First-principles data

At the r2SCAN+rVV10 level, Bi1 Sn1 Te2 (Cmcm) shows a nearest neighbours (Sn–Te) of 3.03 Å and a nearest neighbours (Bi–Te) of 3.19 Å.

At the r2SCAN+rVV10 level, C2 La4 Se1 (R-3m) shows a states at the Fermi level per eV per atom of its element (La 5d) of 0.67, a states at the Fermi level per eV per atom of its element (La 4f) of 0.055, a states at the Fermi level per eV per atom of its element (C 2p) of 0.14 and a states at the Fermi level per eV per atom of its element (Se 4p) of 0.077.

At the r2SCAN level, Cu2 Ge1 (P-62m) shows a states at the Fermi level of 0.27 per eV per atom.

At the r2SCAN level, pyrochlore Nd2Ir2O7 shows a mean Bader charge (Nd) of 2.23 e, a mean Bader charge (Ir) of 1.78 e and a mean Bader charge (O) of -1.15 e.

At the r2SCAN level, Ho5 Ir3 (P6_3/mcm) shows an interband ε2 (3 eV) of 16 and an interband ε2 (5 eV) of 6.5.

According to r2SCAN, Mn1 P1 Pd5 (P4/mmm) has a field gradient Vzz (Mn) of -0.13 ×10²¹ V/m², a field gradient's asymmetry (Mn) of 0.00, a quadrupole coupling size (Mn) of 0.998 MHz, a highest NQR line (Mn) of 0.299 MHz, a field gradient Vzz (P) of 0.57 ×10²¹ V/m² and a field gradient's asymmetry (P) of 0.00.

According to r2SCAN+U, Ni1 O12 Sb3 Sr4 (Im-3m) has a field gradient Vzz (Sr) of -2.73 ×10²¹ V/m², a field gradient's asymmetry (Sr) of 0.00, a quadrupole coupling size (Sr) of 20.1 MHz, a highest NQR line (Sr) of 3.35 MHz, a field gradient Vzz (Ni) of 0.00 ×10²¹ V/m² and a field gradient Vzz (Sb) of -17.7 ×10²¹ V/m².

At the r2SCAN level, Fe1 Hf1 Si1 (Pnma) shows a formation energy of -0.69 eV/atom.